Computed values

reactant complex of the gas-phase abstraction Ru(EtCp)2 + F → Ru(cyclo[C(CHCH3)CHCHCHCH])(EtCp) + HF, calculated as a doublet | PBE0-D3(BJ)//ωB97X-D3(BJ) (remark: not checked against measurements) | ΔH_298 with respect to the isolated reactants: -165.3 kJ mol⁻¹
reactant adduct in the vapor-phase ligand-exchange step Al(CH<sub>3</sub>)<sub>2</sub>Cl + SiH<sub>2</sub>I<sub>2</sub> → Al(CH<sub>3</sub>)<sub>2</sub>I + SiH<sub>2</sub>ClI, spin-zero state | r²SCAN-D4//ωB97X-D3(BJ) (remark: not checked against measurements) | ΔH_298 with respect to the isolated reactants: -29.3 kJ mol⁻¹